[r2SCAN+rVV10] CsCeCl5 (space group C2/c): m_h* along b = 4.3 m_e, hole eff. mass (c direction) = 5.3 m_e, hole effective mass perpendicular to the bc plane = 6.2 m_e
[r2SCAN+rVV10] Sr2LaInSe4 (space group P2/m): pressure coefficient of the band gap dE_g/dP = -122 meV/GPa, computed change in band gap per unit volumetric strain = 5.52 eV, computed hydrostatic deformation potential of the lowest direct gap (dE/d ln V) = 4.55 eV, modulus of hydrostatic compression = 45.2 GPa